First-principles data

Bi4Pd3PtSc4 [P-43m], lattice parameters set to Gd4Pd3PtBi4 values | r2SCAN | frequency of the lowest Γ-point optical mode (negative values denote imaginary frequencies): 58.92 cm⁻¹
O1-nickel(IV) oxide, under uniaxial strain of +1.6% in the [1-100] direction | HSE06+D3 | frequency of the lowest Γ-point optical mode (negative values denote imaginary frequencies): 567.1 cm⁻¹
CsRbPdCl4 [Pmmm] | WC | formation energy per atom: -1.45 eV/atom
CuKSe [P63/mmc] | r2SCAN+D3(BJ) | calculated Eg^dir: 0.535 eV
BaLuTe2 [P4/mmm] | r2SCAN | cell volume per atom: 35.0 Å3/atom
OPb3Sn [Pm-3m] | PBEsol | DOS within ~0.2 eV of EF: 0.259 states/eV per atom | VRH shear modulus G: 22.40 GPa | modulus of elasticity (Hill average): 60.02 GPa | elastic stiffness c11: 111.4 GPa | elastic stiffness c12: 37.97 GPa | elastic stiffness c44: 15.90 GPa
Y3ScIr4 [P4/mmm] | PBEsol | compression modulus: 153 GPa
CaMgSn2O6 [Imm2] | r2SCAN | calculated Eg: 2.60 eV
Ti3MoGa2 [P4/mmm] | HISS | DOS within ~0.2 eV of EF: 0.353 states/eV per atom
VW [Fd-3m], under biaxial strain of +0.75% in the (111) plane | MS-PBEl | DOS within ~0.2 eV of EF: 0.910 states/eV per atom | Fermi velocity averaged over the Fermi surface: 5.077 10⁵ m/s
SnPtGe [F-43m] | r2SCAN | DOS within ~0.2 eV of EF: 0.353 states/eV per atom | Fermi velocity averaged over the Fermi surface: 8.344 10⁵ m/s | VRH shear modulus G: 18.72 GPa | modulus of elasticity (Hill average): 53.31 GPa | elastic stiffness c11: 149.4 GPa | elastic stiffness c12: 100.2 GPa
GaLaZn [P4/nmm] | revTPSS | formation energy per atom: -0.45 eV/atom
As2Au3Cu3 [Fmmm] | HSE06 | calculated Eg: 1.48 eV
IrSb2 [Fm-3m] | LDA | frequency of the lowest Γ-point optical mode (negative values denote imaginary frequencies): 147.4 cm⁻¹
ordered Cd0.125Hg0.125Zn0.75Te [P3m1] | PET-MAD-S 1.6 (machine-learned potential) (remark: without LO-TO splitting) | ω_max(Γ): 199 cm⁻¹
AlBTa2 [P63/mmc] | PET-OMat-S (machine-learned potential) | compression modulus: 166 GPa
Co4ZrTaSi4 [Cmmm], -1.6% biaxial strain in the (001) plane | PET-MAD-S 1.6 (machine-learned potential) | frequency of the lowest Γ-point optical mode (negative values denote imaginary frequencies): 75.00 cm⁻¹
AgAlCaZn2 [Imm2] | LDA | DOS within ~0.2 eV of EF: 0.473 states/eV per atom
HfMo2N2 [Immm], lattice parameters set to HfTi2N2 values | MS-B86bl | calculated Eg: 0.00 eV
ordered Na1.5Li0.5BF5 [C2/m] | evGW0@r2SCAN | calculated Eg: 12.27 eV
YSi2 [P6/mmm] | PBEsol (remark: without LO-TO splitting) | ω_max(Γ): 418 cm⁻¹
MgZn3Te3Se [Amm2] | r2SCAN | cell volume per atom: 28.3 Å3/atom
Lu2Ti2O7 (lutetium dititanate) [C2/m], uniaxially strained by +3% along [001], zero transverse strain | PET-OMat-S (machine-learned potential) (remark: without LO-TO splitting) | ω_max(Γ): 804 cm⁻¹
Al2LaMgZn2 [P-3m1] | HSE06 (remark: doubtful: it includes the strain energy of another functional's geometry) | formation energy per atom: -0.35 eV/atom